DFT results

Q: What does DFT-r2SCAN give for Ba$_{2}$HoReO$_{6}$ [#225]?
A: The mean Bader charge (Ba) is 1.58 e, the mean Bader charge (Ho) is 2.13 e, the mean Bader charge (Re) is 2.57 e and the mean Bader charge (O) is -1.31 e.

Q: What does r2SCAN+rVV10 give for Sr$_{3}$Pt$_{2}$Sb$_{4}$ [#12]?
A: The mean Bader charge (Sr) is 1.39 e, the mean Bader charge (Pt) is -1.16 e and the mean Bader charge (Sb) is -0.46 e.

Q: What does DFT-r2SCAN give for CaYMgAg [#99]?
A: The mean Bader charge (Ca) is 1.27 e, the mean Bader charge (Y) is 1.31 e, the mean Bader charge (Mg) is -0.77 e and the mean Bader charge (Ag) is -1.81 e.

Q: What does r2SCAN+rVV10 give for C$_{2}$H$_{5}$N$_{4}$O$_{3}$PZn [#15]?
A: The mean Bader charge (Zn) is 1.40 e, the mean Bader charge (C) is 1.82 e, the mean Bader charge (P) is 3.67 e, the mean Bader charge (O) is -1.52 e, the mean Bader charge (N) is -1.38 e and the mean Bader charge (H) is 0.27 e.

Q: What does r2SCAN+rVV10 give for α-Hg$_{3}$S$_{2}$Cl$_{2}$?
A: The mean Bader charge (Hg) is 0.69 e, the mean Bader charge (S) is -0.40 e and the mean Bader charge (Cl) is -0.64 e.

Q: What does DFT-r2SCAN give for NaLiMgO$_{2}$ [#156]?
A: The mean Bader charge (Na) is 0.85 e, the mean Bader charge (Li) is 0.87 e, the mean Bader charge (Mg) is 1.71 e and the mean Bader charge (O) is -1.71 e.

Q: What does r2SCAN+rVV10 give for C$_{6}$H$_{11}$NO$_{2}$ [#2]?
A: The mean Bader charge (C) is 0.34 e, the mean Bader charge (H) is 0.16 e, the mean Bader charge (O) is -1.28 e and the mean Bader charge (N) is -1.19 e.

Task: estimate the DFT-r2SCAN result for Sr$_{8}$Ag$_{2}$Au [#12].
Answer: mean Bader charge (Sr) 0.94 e, mean Bader charge (Ag) -2.39 e and mean Bader charge (Au) -2.75 e